Simulation summary

## K6NbTlAs4 (space group Pnma)
r2SCAN+rVV10 results
mean net atomic charge of K from Bader analysis: 0.75 e
mean net atomic charge of Nb from Bader analysis: 1.29 e
mean net atomic charge of Tl from Bader analysis: -0.08 e
mean net atomic charge of As from Bader analysis: -1.43 e

## CaMo6Se4S4 (space group P1)
DFT (r2SCAN) results
mean net atomic charge of Ca from Bader analysis: 1.57 e
mean net atomic charge of Mo from Bader analysis: 0.93 e
mean net atomic charge of Se from Bader analysis: -0.83 e
mean net atomic charge of S from Bader analysis: -0.96 e

## Zn2(PO4)(OH) (space group P-1)
DFT (r2SCAN) results
mean net atomic charge of Zn from Bader analysis: 1.41 e
mean net atomic charge of H from Bader analysis: 0.62 e
mean net atomic charge of P from Bader analysis: 3.87 e
mean net atomic charge of O from Bader analysis: -1.46 e

## Cs3RbTl2Br6 (space group C2/m)
r2SCAN+rVV10 results
mean net atomic charge of Cs from Bader analysis: 0.83 e
mean net atomic charge of Rb from Bader analysis: 0.84 e
mean net atomic charge of Tl from Bader analysis: 0.68 e
mean net atomic charge of Br from Bader analysis: -0.78 e

## YPdAl4 (space group Cmcm)
DFT (r2SCAN) results
mean net atomic charge of Y from Bader analysis: 1.54 e
mean net atomic charge of Pd from Bader analysis: -3.67 e
mean net atomic charge of Al from Bader analysis: 0.53 e

## Sc4Cu2Ga5 (space group P2/m)
DFT (r2SCAN) results
mean net atomic charge of Sc from Bader analysis: 1.48 e
mean net atomic charge of Cu from Bader analysis: -0.98 e
mean net atomic charge of Ga from Bader analysis: -0.79 e

## TmBi2O4Br (space group P4/mmm)
DFT (r2SCAN) results
mean net atomic charge of Tm from Bader analysis: 2.26 e
mean net atomic charge of Bi from Bader analysis: 1.86 e
mean net atomic charge of O from Bader analysis: -1.32 e
mean net atomic charge of Br from Bader analysis: -0.72 e

## KYRuH6 (space group F-43m)
DFT (r2SCAN) results
mean net atomic charge of K from Bader analysis: 0.73 e
mean net atomic charge of Y from Bader analysis: 2.05 e
mean net atomic charge of Ru from Bader analysis: 0.06 e
mean net atomic charge of H from Bader analysis: -0.47 e

## Cs2RbAgCl4 (space group Cmcm)
r2SCAN+rVV10 results
mean net atomic charge of Cs from Bader analysis: 0.84 e
mean net atomic charge of Rb from Bader analysis: 0.88 e
mean net atomic charge of Ag from Bader analysis: 0.53 e
mean net atomic charge of Cl from Bader analysis: -0.77 e

## La3Ni4Ga2 (space group C2/m)
DFT (r2SCAN) results
mean net atomic charge of La from Bader analysis: 1.25 e
mean net atomic charge of Ni from Bader analysis: -0.74 e
mean net atomic charge of Ga from Bader analysis: -0.39 e

## YScNi10 (space group Pmmm)
DFT (r2SCAN) results
mean net atomic charge of Y from Bader analysis: 1.74 e
mean net atomic charge of Sc from Bader analysis: 1.67 e
mean net atomic charge of Ni from Bader analysis: -0.34 e

## Hf2NiN (space group Cmcm)
DFT (r2SCAN) results
mean net atomic charge of Hf from Bader analysis: 1.70 e
mean net atomic charge of Ni from Bader analysis: -1.40 e
mean net atomic charge of N from Bader analysis: -2.01 e

## Nb3Ru3Ge2Si (space group P31m)
DFT (r2SCAN) results
mean net atomic charge of Nb from Bader analysis: 1.24 e
mean net atomic charge of Ru from Bader analysis: -0.76 e
mean net atomic charge of Ge from Bader analysis: -0.82 e
mean net atomic charge of Si from Bader analysis: 0.18 e

## Sr3Cu2P4 (space group C2/m)
DFT (r2SCAN) results
mean net atomic charge of Sr from Bader analysis: 1.43 e
mean net atomic charge of Cu from Bader analysis: -0.03 e
mean net atomic charge of P from Bader analysis: -1.06 e

## DyRhZn (space group Pnma)
DFT (r2SCAN) results
mean net atomic charge of Dy from Bader analysis: 1.52 e
mean net atomic charge of Rh from Bader analysis: -1.44 e
mean net atomic charge of Zn from Bader analysis: -0.08 e

## Ti2Ta (space group P6/mmm)
DFT (r2SCAN) results
mean net atomic charge of Ti from Bader analysis: 0.65 e
mean net atomic charge of Ta from Bader analysis: -1.30 e

## Y2CrCoSi2C (space group Cm)
DFT (r2SCAN) results
mean net atomic charge of Y from Bader analysis: 1.72 e
mean net atomic charge of Cr from Bader analysis: 0.51 e
mean net atomic charge of Co from Bader analysis: -0.42 e
mean net atomic charge of Si from Bader analysis: -0.96 e
mean net atomic charge of C from Bader analysis: -1.59 e

## SrCaPdSi3 (space group Fmmm)
DFT (r2SCAN) results
mean net atomic charge of Sr from Bader analysis: 1.39 e
mean net atomic charge of Ca from Bader analysis: 1.42 e
mean net atomic charge of Pd from Bader analysis: -1.11 e
mean net atomic charge of Si from Bader analysis: -0.57 e

## PdAu2Zn4 (space group Cmmm)
DFT (r2SCAN) results
mean net atomic charge of Pd from Bader analysis: -0.52 e
mean net atomic charge of Au from Bader analysis: -0.76 e
mean net atomic charge of Zn from Bader analysis: 0.51 e

## C5H10N7NaO2 (space group P-1)
r2SCAN+rVV10 results
mean net atomic charge of Na from Bader analysis: 0.89 e
mean net atomic charge of C from Bader analysis: 0.71 e
mean net atomic charge of O from Bader analysis: -1.30 e
mean net atomic charge of N from Bader analysis: -0.70 e
mean net atomic charge of H from Bader analysis: 0.30 e

## Ag2NiCr3Se8 (space group R-3m)
DFT (r2SCAN) results
mean net atomic charge of Ag from Bader analysis: 0.36 e
mean net atomic charge of Ni from Bader analysis: 0.59 e
mean net atomic charge of Cr from Bader analysis: 1.24 e
mean net atomic charge of Se from Bader analysis: -0.63 e

## AgCuCl6 (space group P-1)
r2SCAN+rVV10 results
mean net atomic charge of Ag from Bader analysis: 0.81 e
mean net atomic charge of Cu from Bader analysis: 0.99 e
mean net atomic charge of Cl from Bader analysis: -0.30 e

## NaNiPaSe3 (space group Cmcm)
DFT (r2SCAN) results
mean net atomic charge of Na from Bader analysis: 0.88 e
mean net atomic charge of Ni from Bader analysis: 0.11 e
mean net atomic charge of Pa from Bader analysis: 2.04 e
mean net atomic charge of Se from Bader analysis: -1.01 e

## Ti2Co3Ge (space group P63/mmc)
DFT (r2SCAN) results
mean net atomic charge of Ti from Bader analysis: 1.38 e
mean net atomic charge of Co from Bader analysis: -0.74 e
mean net atomic charge of Ge from Bader analysis: -0.54 e

## Fr3(NH3)4F3 (space group I-43d)
DFT (r2SCAN) results
mean net atomic charge of Fr from Bader analysis: 0.91 e
mean net atomic charge of N from Bader analysis: -1.27 e
mean net atomic charge of H from Bader analysis: 0.41 e
mean net atomic charge of F from Bader analysis: -0.87 e

## Sc6TeSe5 (space group C2/m)
DFT (r2SCAN) results
mean net atomic charge of Sc from Bader analysis: 1.56 e
mean net atomic charge of Te from Bader analysis: -1.37 e
mean net atomic charge of Se from Bader analysis: -1.60 e

## Na2Mn2CrO6 (space group C2)
r2SCAN+U results
mean net atomic charge of Na from Bader analysis: 0.88 e
mean net atomic charge of Mn from Bader analysis: 1.88 e
mean net atomic charge of Cr from Bader analysis: 1.84 e
mean net atomic charge of O from Bader analysis: -1.23 e

## C10H9ClN4S (space group P-1)
r2SCAN+rVV10 results
mean net atomic charge of C from Bader analysis: 0.25 e
mean net atomic charge of H from Bader analysis: 0.12 e
mean net atomic charge of N from Bader analysis: -0.83 e
mean net atomic charge of S from Bader analysis: -0.03 e
mean net atomic charge of Cl from Bader analysis: -0.23 e

## BaSr2Ga2 (space group Cmc21)
r2SCAN+rVV10 results
mean net atomic charge of Ba from Bader analysis: 0.91 e
mean net atomic charge of Sr from Bader analysis: 0.91 e
mean net atomic charge of Ga from Bader analysis: -1.36 e

## CaYRu2Si4 (space group Pm)
DFT (r2SCAN) results
mean net atomic charge of Ca from Bader analysis: 1.37 e
mean net atomic charge of Y from Bader analysis: 1.70 e
mean net atomic charge of Ru from Bader analysis: -1.38 e
mean net atomic charge of Si from Bader analysis: -0.08 e

## Zr6Fe2Cu (space group Immm)
DFT (r2SCAN) results
mean net atomic charge of Zr from Bader analysis: 0.89 e
mean net atomic charge of Fe from Bader analysis: -1.89 e
mean net atomic charge of Cu from Bader analysis: -1.58 e

## Y8MgC4 (space group C2/m)
DFT (r2SCAN) results
mean net atomic charge of Y from Bader analysis: 1.39 e
mean net atomic charge of Mg from Bader analysis: -1.38 e
mean net atomic charge of C from Bader analysis: -2.44 e